Calculations on the (110) surface of InAs$_{2}$Se$_{6}$ (C2/c) (outermost layer Se, subsurface As) with r2SCAN+rVV10 yield a work function of 5.16 eV.
Calculations on the (110) surface of ε-FeSi-type NiSi (outermost layer Si, subsurface NiSi) with r2SCAN yield a work function of 4.83 eV. When NiSi (Pnma) is measured, the work function is 4.82 eV.
With r2SCAN, we obtain for the (110) surface of TmRh3C (Pm-3m) (ending in half a plane of Rh over TmRhC) a work function of 3.85 eV.
Calculations on the (100) surface of W$_{17}$O$_{47}$ (P2/m) (outermost layer O, subsurface W, O, O and WO$_{2}$) with r2SCAN yield a work function of 4.56 eV.
With r2SCAN, we obtain for the (001) surface of tetragonal IrTi (outermost layer a half layer of Ti, subsurface Ir) a work function of 2.62 eV.
Calculations on the (101) surface of HgPd$_{5}$Se (P4/mmm) (outermost layer Pd, subsurface Pd and Pd) with r2SCAN yield a work function of 4.48 eV.
Calculations on the (013) surface of Mo$_{5}$Ta$_{3}$ (Immm) (outermost layer Ta, subsurface Mo) with r2SCAN yield a work function of 3.83 eV.
Calculations on the (011) surface of MnRhGe (Ima2) (ending in half a plane of Mn over Mn and Mn) with r2SCAN yield a work function of 3.78 eV.
Calculations on the (10$\bar{1}$1) surface of Ga$_{2}$SrSb$_{2}$ (R$\bar{3}$m) (outermost layer Ga, subsurface Sb) with r2SCAN+rVV10 yield a work function of 3.61 eV.
With r2SCAN, we obtain for the (0001) surface of AlCu$_{2}$IrSc$_{4}$ (R$\bar{3}$m) (outermost layer Sc, subsurface Ir) a work function of 2.94 eV.
With r2SCAN, we obtain for the (100) surface of C15 LaMg2 (Fd-3m) (ending in La over 2 Mg) a work function of 2.86 eV.
Calculations on the (100) surface of CoTa$_{4}$P (P4/mcc) (outermost layer Ta, subsurface Ta and Co) with r2SCAN yield a work function of 4.03 eV.